DFT results

orthorhombic HfZrO (Cmmm) / HSE06 / D(E) averaged from about 0.4 eV below to about 0.4 eV above E_F 0.363 states/eV per atom / mixing enthalpy with respect to P42/mnm Zr2O and P42/mnm Hf2O -0.415 meV/atom
γ-MoC, P substitutional on C, 1 in 18 / r2SCAN+SOC / D(E) averaged from about 0.4 eV below to about 0.4 eV above E_F 0.212 states/eV per atom
monoclinic Sr2Sn3O8 (C2/m) / MACE-MPA-0 (machine-learned potential) / Debye temperature derived from elastic moduli 368.2 K
monoclinic BaInGa2Ge (C2) / HISS+SOC / D(E) averaged from about 0.2 eV below to about 0.2 eV above E_F 0.196 states/eV per atom
rhombohedral Ti6NO (R-3), neutral Ti vacancy, 32-atom cell, from the pure elements / r2SCAN+rVV10 / E_f 3.45 eV
monoclinic PtPd4Bi (C2/m), Sn substitutional on Bi, 1 in 6 / PBEsol / D(E) averaged from about 0.4 eV below to about 0.4 eV above E_F 0.796 states/eV per atom
orthorhombic TaNb2W2Mo (Cmmm) / r2SCAN / lattice parameter a 3.219 angstrom / cell parameter along the b axis 4.597 angstrom / c-axis lattice parameter 13.57 angstrom / mass per unit volume 13.74 g/cm³ / ⟨d_NN⟩ 2.770 angstrom / minimum nearest-neighbour distance 2.765 angstrom
(110) orthorhombic FeCoNi4 surface (Pmm2), 4.0 Å film / SOGGA (remark: doubtful: it includes the strain energy of another functional's geometry) / surface energy per unit area 2.48 J/m^2